Calculated properties

V_N near the SiO2/GaN interface on the polar faces of GaN, Ga-face GaN(0001)/SiO2, interface no. 1, 1.3 Å on the GaN side by hybrid DFT (HSE06) (remark: one site in one model; a metastable level; the defect moves or rebonds away from this site; includes a wider rearrangement of the stack; its rebonding leaves an atom further out short of a bond; this method missed its lab check) -> (+3/+2) charge transition level above the VBM of GaN 2.05 eV, (+2/+1) charge transition level above the VBM of GaN 1.54 eV